First-principles data

- CaTiF6 [C2/m], Y substituting for Ca, 1 in 4: BEEF-vdW (remark: doubtful: it includes the strain energy of another functional's geometry) substitution energy E_sub -0.64 eV
- Cr4VTe8 [P-3m1], Bi_Te defect (3-fold site), 1 of 16 replaced: DFT (PBEsol) substitution energy E_sub 1.14 eV
- GeCu2O4 [C2/c], B_Ge defect, 1 of 4 replaced: PET-OMat-S (machine-learned potential) substitution energy E_sub -0.15 eV
- Ni5ZnP [P4/mmm], Te_P defect, 1 of 4 replaced: r2SCAN+SOC (remark: doubtful: it includes the strain energy of another functional's geometry) substitution energy E_sub 2.77 eV
- Sc8As4S3 [C2/m], Ti substituting for Sc (next to 2 As and 3 S), 1 in 16: hybrid DFT (HSE06) substitution energy E_sub 1.52 eV
- Y4Bi3 [I-43d], Sn_Bi defect, 1 of 12 replaced: r2SCAN+rVV10+SOC (remark: doubtful: it includes the strain energy of another functional's geometry) substitution energy E_sub -0.06 eV
- Y4AsSe3 [I4/mmm], N_Se defect (site 1 of 2), 1 of 12 replaced: DFT (r2SCAN) substitution energy E_sub 1.19 eV
- MgPb3Sn2Te6 [P-1], S substituting for Te (next to 3 Pb and 3 Sn), 1 in 18: DFT (PBEsol) substitution energy E_sub -0.18 eV
- Cu2ZnGaTe4 [I-42m], Mn_Cu defect, 1 of 8 replaced: DFT (r2SCAN) substitution energy E_sub -0.93 eV
- MgP2 [Cmce], Sn_P defect (4-fold site), 1 of 24 replaced: DFT (PBEsol) substitution energy E_sub 1.54 eV
- h-YInO3, La_Y defect (site 2 of 2), 1 of 6 replaced: rVV10 (remark: doubtful: it includes the strain energy of another functional's geometry) substitution energy E_sub 0.34 eV
- BaSrSn2Se4 [P2/m], Ag_Sn defect (site 1 of 2), 1 of 8 replaced: hybrid DFT (HSE06) (remark: doubtful: it includes the strain energy of another functional's geometry) substitution energy E_sub 1.03 eV
- ScGeSb3Te7 [P3m1], Bi_Te defect (site 6 of 7), 1 of 28 replaced: PET-MAD-S 1.6 (machine-learned potential) (remark: doubtful: it includes the strain energy of another functional's geometry) substitution energy E_sub 1.13 eV
- Nb3Rh [Pm-3n], Mo_Rh defect, 1 of 8 replaced: vdW-DF-cx (remark: doubtful: it includes the strain energy of another functional's geometry) substitution energy E_sub 1.06 eV
- BaIrIn4 [Pmma], Hg_In defect (next to 2 Ir), 1 of 16 replaced: DFT-LDA (remark: doubtful: it includes the strain energy of another functional's geometry) substitution energy E_sub 0.27 eV
- YSeF [P4/nmm], Cl_F defect, 1 of 16 replaced: hybrid DFT (HSE06) (remark: doubtful: it includes the strain energy of another functional's geometry) substitution energy E_sub 3.32 eV
- Ba2PtPd3Ga4 [C222], Si_Ga defect (site 2 of 3), 1 of 12 replaced: PET-OMat-S (machine-learned potential) substitution energy E_sub 0.21 eV
- MgPb4S5 [C2/m], Au substituting for Pb (site 1 of 2), 1 in 12: DFT (r2SCAN) (remark: doubtful) substitution energy E_sub 2.07 eV
- Hf3S3Se2Te [P3m1], Sb_Te defect, 1 of 4 replaced: DFT (r2SCAN) (remark: doubtful: it includes the strain energy of another functional's geometry) substitution energy E_sub 1.42 eV
- MoPt2-type WPt2, Bi_W defect, 1 of 9 replaced: PET-OMAD-S (machine-learned potential) substitution energy E_sub 2.45 eV
- In5GaSb6 [Cm], Te_Sb defect (site 4 of 6), 1 of 18 replaced: DFT-LDA (remark: doubtful: it includes the strain energy of another functional's geometry) substitution energy E_sub -0.16 eV
- Rh3NiZn4 [P4/mmm], Au_Rh defect (8-fold site), 1 of 12 replaced: hybrid DFT (HSE06) (remark: doubtful: it includes the strain energy of another functional's geometry) substitution energy E_sub 0.05 eV
- β-MgMoO4, Sb_Mo defect (site 2 of 2), 1 of 4 replaced: SOGGA11 substitution energy E_sub 6.78 eV
- Ca3Ga2Ge4 [C2/m], As_Ge defect (next to 1 Ga and 2 Ge), 1 of 12 replaced: MACE-MPA-0 (machine-learned potential) substitution energy E_sub -0.45 eV
- HfCr2Al5 [C2/m], Nb substituting for Hf, 1 in 4: MACE-MPA-0 (machine-learned potential) substitution energy E_sub 0.33 eV
- K4ZnAsP [R3m], Ba substituting for K (next to 3 As, 6 K and 1 P), 1 in 16: DFT (r2SCAN) substitution energy E_sub -0.22 eV
- Pb8STe7 [P-1], In substituting for Pb (site 2 of 4), 1 in 16: AM05 (remark: doubtful: it includes the strain energy of another functional's geometry) substitution energy E_sub 0.46 eV
- Mg2CuGaSe4 [I-42m], S_Se defect, 1 of 20 replaced: DFT (PBEsol) substitution energy E_sub -0.35 eV
- AcRhH6 [R-3m], Ni_Rh defect, 1 of 4 replaced: DFT (PBEsol) substitution energy E_sub 1.37 eV
- Sn2Si5C6Ge [R3m], N_C defect (site 4 of 6), 1 of 18 replaced: hybrid DFT (HSE06) substitution energy E_sub 0.59 eV
- BaScAu [P4/nmm], Lu_Sc defect, 1 of 8 replaced: hybrid DFT (HSE06) (remark: doubtful: it includes the strain energy of another functional's geometry) substitution energy E_sub -0.09 eV
- La6GeTe3S2 [C2/m], Se_Te defect (site 2 of 2), 1 of 9 replaced: DFT (PBEsol) substitution energy E_sub -0.67 eV